Computed values

| crystal | space group | case | theory | result |
|---|---|---|---|---|
| tetragonal NbRh2Cu (111) surface | P4/mmm | NbRh2Cu termination above NbRh2Cu | r2SCAN | outward relaxation of surface Nb atoms relative to the slab center -0.12 Å; outward relaxation of surface Rh atoms relative to the slab center -0.04 Å; outward relaxation of surface Cu atoms relative to the slab center 0.03 Å |
| cubic ordered Ga0.75Al0.25Sb (110) surface | P-43m | Ga2Sb2 termination above GaAlSb2, from the bulk band edges | HSE06 | EA 3.85 eV |